DFT results

Calculations on the etch step (*O)3SiF + HF(g) → (*O)2SiF2 + *OH (HF breaking the Si-O back bond, with a neighbouring group of the surface as the proton's relay) on amorphous SiO₂ slab with an areal density of 4.1 OH per nm² (site with one Si atom initially bonded to one F (1.58 Å) and three O (1.60, 1.61, 1.63 Å), 1.45 nm² surface cell) with r²SCAN+rVV10 (remark: not checked against measurements; one patch of a glass that a learned potential made; one site of one small amorphous model; the reference surface relaxed to a lower form; the surface is metastable, as it has a lower form) yield an adsorption energy before reaction (negative if bound) of -0.65 eV and a reaction energy (from the separated reactants to the product) of -1.40 eV. Calculations on the etch step (*Si)2(*SiH)CF + HF(g) → (*Si)2CHF + *SiHF (HF breaking the C-Si dimer bond; C in place of the reacting Si atom) on H-terminated Si(100)-(2×1) (one H per dimer atom) (cell area 1.18 nm²) with rev-vdW-DF2//r²SCAN+rVV10 (remark: not checked against measurements) yield an adsorption energy before reaction (negative if bound) of -0.28 eV and a reaction energy (from the separated reactants to the product) of -2.01 eV.